First-principles data

O vacancy in low-density a-InGaZnO4 (density 4.75 g/cm³), independent structural model 4 with 168 atoms | HSE06 + transition-state theory with r2SCAN prefactors (remark: a learned potential made the glass; not checked against measurements; corrected for the glass's own relaxation) | trap-limited defect diffusivity at 100 °C as log10(D in cm²/s), EF at the CBM, trapping in charge state 0: -25.0 | trap-limited defect diffusivity at 200 °C as log10(D in cm²/s), EF at the CBM, trapping in charge state 0: -19.9 | trap-limited defect diffusivity at 300 °C as log10(D in cm²/s), EF at the CBM, trapping in charge state 0: -16.7 | trap-limited defect diffusivity at 400 °C as log10(D in cm²/s), EF at the CBM, trapping in charge state 0: -14.4
substitutional defect Sb_Se in an unsupported 1T-PtSe2 sheet one monolayer thick | HSE (remark: such values missed their lab check) | charge-state transition level (0/-) referenced to the VBM: 0.82 eV | charge-state transition level (0/-) under the CBM: 1.16 eV | ε(0/-1) − E_vac: -5.31 eV